Q: What does RPBE give for a (001) slab of Ir2W (Cmcm, No. 63) (slab: large)?
A: The ΔE_ads(CO) at the RPBE level is -1.891 eV.

Q: What does RPBE give for a (001) slab of Ti3Sc2Si4 (P21/c, No. 14)?
A: The ΔE_ads(CO) at the RPBE level is -2.64 eV.

Q: What does RPBE give for a (111) slab of rocksalt InSe (Fm-3m, No. 225) (remark: relaxed again to a volume 9% larger than its try's)?
A: The ΔE_ads(CO) at the RPBE level is -0.02 eV.

Task: estimate the RPBE result for a (010) slab of W3Ti (Immm, No. 71) (slab: large).
Answer: ΔE_ads(CO) at the RPBE level -2.44 eV

Task: estimate the RPBE result for a (11-20) slab of Al3Ir (P63/mmc, No. 194) (slab: large).
Answer: ΔE_ads(CO) at the RPBE level -1.01 eV

Task: estimate the RPBE result for a (10-10) slab of δ-SnAu (P63/mmc, No. 194).
Answer: ΔE_ads(CO) at the RPBE level -0.02 eV, ΔE_ads(COOH) at the RPBE level -0.03 eV and E_ads(CO) − E_ads(COOH) (RPBE) 0.02 eV

Task: estimate the RPBE result for a (010) slab of Ir2NiLa2 (Cmce, No. 64).
Answer: ΔE_ads(CO) at the RPBE level -2.24 eV

Q: What does RPBE give for a (0001) slab of Ti4SiN3 (P63/mmc, No. 194) (slab: large)?
A: The ΔE_ads(CO) at the RPBE level is -2.527 eV.

Task: estimate the RPBE result for a (211) slab of Hf3Ge2 (P4/mbm, No. 127).
Answer: ΔE_ads(CO) at the RPBE level -2.112 eV

Task: estimate the RPBE result for B2 MgY (Pm-3m, No. 221) (remark: −2.11 eV on another face).
Answer: ΔE_ads(CO) at the RPBE level -3.14 eV

Task: estimate the RPBE result for the (0001) surface of Ca2Pd3Au (R-3m) (slab: large).
Answer: ΔE_ads(CO) at the RPBE level -1.62 eV

Task: estimate the RPBE result for AlZnPr2 (P4/mmm, No. 123).
Answer: ΔE_ads(CO) at the RPBE level -0.91 eV

Task: estimate the RPBE result for a (110) slab of orthorhombic RuB2.
Answer: ΔE_ads(CO) at the RPBE level -1.367 eV

Task: estimate the RPBE result for the (130) surface of Hf3AlN (Cmcm).
Answer: ΔE_ads(CO) at the RPBE level -2.367 eV

Q: What does RPBE give for the (010) surface of Ni2BiS (Pmma)?
A: The ΔE_ads(CO) at the RPBE level is -1.23 eV.

Task: estimate the RPBE result for Hf2Ge (I4/mcm) (remark: −2.78 eV on another face).
Answer: ΔE_ads(CO) at the RPBE level -1.955 eV

Q: What does RPBE give for Cu7Be (P4/mmm) (slab: large)?
A: The ΔE_ads(CO) at the RPBE level is -0.57 eV and the H adsorption energy minus CO adsorption energy (RPBE) is 0.61 eV.

Task: estimate the RPBE result for a (10-10) slab of In2AuPd (P-3m1, No. 164) (remark: relaxed again to a volume 9% larger than its try's).
Answer: ΔE_ads(CO) at the RPBE level -0.20 eV, ΔE_ads(COOH) at the RPBE level 0.06 eV and E_ads(CO) − E_ads(COOH) (RPBE) -0.25 eV

Q: What does RPBE give for a (111) slab of Rh7Mg4As6 (Im-3m, No. 229)?
A: The ΔE_ads(CO) at the RPBE level is -1.18 eV.

Task: estimate the RPBE result for the (102) surface of MoGe2 (Pnma).
Answer: ΔE_ads(CO) at the RPBE level -1.25 eV, ΔE_ads(COOH) at the RPBE level -0.34 eV and E_ads(CO) − E_ads(COOH) (RPBE) -0.91 eV

Task: estimate the RPBE result for a (11-23) slab of BiSnCdAs (R3m, No. 160) (remark: relaxed again to a volume 10% larger than its try's).
Answer: ΔE_ads(CO) at the RPBE level -0.03 eV, ΔE_ads(COOH) at the RPBE level -0.35 eV and E_ads(CO) − E_ads(COOH) (RPBE) 0.31 eV

Q: What does RPBE give for a (001) slab of CuNaTe (P4/nmm, No. 129)?
A: The ΔE_ads(CO) at the RPBE level is -0.11 eV.

Q: What does RPBE give for the (131) surface of FeIr5 (Cmmm)?
A: The ΔE_ads(CO) at the RPBE level is -1.957 eV.

Task: estimate the RPBE result for a (100) slab of RuMgCe (C2/m, No. 12) (slab: large).
Answer: ΔE_ads(CO) at the RPBE level -1.18 eV

Task: estimate the RPBE result for a (301) slab of Pt5Ni4 (I4/mmm, No. 139).
Answer: ΔE_ads(CO) at the RPBE level -1.59 eV

Q: What does RPBE give for a (001) slab of GaNa6As3 (P-1, No. 2) (remark: relaxed again to a volume 10% larger than its try's)?
A: The ΔE_ads(CO) at the RPBE level is -0.23 eV.

Q: What does RPBE give for NbW4 (C2/m) (remark: −1.70 eV and −1.91 eV on other faces)?
A: The ΔE_ads(CO) at the RPBE level is -1.92 eV.

Q: What does RPBE give for a (10-11) slab of Chevrel-phase Mo6TlSe8?
A: The ΔE_ads(CO) at the RPBE level is -1.10 eV.

Task: estimate the RPBE result for the (0001) surface of ZnSnBiSb (R3m) (remark: relaxed again to a volume 10% larger than its try's).
Answer: ΔE_ads(CO) at the RPBE level -0.01 eV, ΔE_ads(COOH) at the RPBE level 0.33 eV and E_ads(CO) − E_ads(COOH) (RPBE) -0.34 eV

Task: estimate the RPBE result for a (010) slab of Hg5Lu (Cmmm, No. 65) (remark: relaxed again to a volume 11% larger than its try's).
Answer: ΔE_ads(CO) at the RPBE level -0.01 eV

Q: What does RPBE give for a (001) slab of Ru2GdSi2 (I4/mmm, No. 139) (slab: large)?
A: The ΔE_ads(CO) at the RPBE level is -0.71 eV.

Q: What does RPBE give for a (010) slab of Pt4Si (Cmmm, No. 65) (slab: large)?
A: The ΔE_ads(CO) at the RPBE level is -1.275 eV.